Calculated properties

low quartz (silicon(IV) oxide), pair made of a C-on-O substitution and an As-on-Si substitution, charge 0, C1 symmetry, local vibrational mode: the highest of 2, mainly a stretch of O-C by r²SCAN (remark: its lab check passed, but had no case like this) => harmonic vibrational frequency 1304 cm⁻¹, harmonic wavenumber ν̃ with the defect's carbon-12 atom replaced by carbon-13 1280 cm⁻¹, ω_harm (¹⁶O→¹⁸O, one O at 1.36 Å from defect C) 1277 cm⁻¹
O-covered Mo(110) (0.50 ML, threefold sites, 2×1), surface Mo atom (bonded to O and 10 Mo, and to N of the adsorbate; 1.0 Å below the adsorbate-free surface's top heavy atom) beside the adsorbed product of the step SiMe3(NMe2) → SiMe3* + NMe2*, coverage 0.89 per nm² by RPBE ΔSCF on r²SCAN+rVV10 geometries (remark: its lab check passed, but had no case like this; the product may have lower forms) => Mo 3d5/2 binding energy (referenced to the Fermi level, calibrated to one measured line) 228.15 eV, Mo 3d5/2 core-level shift with respect to the substrate line 0.25 eV
O adatom overlayer on Ru(0001), 1.02 nm² cell by optB88-vdW//rev-vdW-DF2 => E_form per adsorbate (mean, 13.8 nm⁻², O2(g) reference) -2.41 eV, E_form per adsorbate (mean, 15.7 nm⁻², O2(g) reference) -2.28 eV
amorphous InGaZnO4 (cooled at 3 K/ps), 24 In atoms, defect-free, quenched sample 5 by r²SCAN (remark: not checked against measurements; a learned potential made the glass) => mean initial-state In 1s BE shift of the 14 atoms with 5 O nearest neighbors (vs. the overall In mean) 0.07 eV, mean initial-state In 1s BE shift of the 9 atoms with 6 O nearest neighbors (vs. the overall In mean) -0.20 eV
freestanding nanosheet of polar Pmn2_1-phase HfO2 with (010) faces and 8 cation layers, indexed on a 3.4 × 5.1 × 3.8 Å cell, bare by r²SCAN+rVV10 (remark: not checked against measurements; it may have no barrier to the lower form; only metastable; the k-mesh can miss a band edge) => average bulk-based EA of the two surfaces 3.57 eV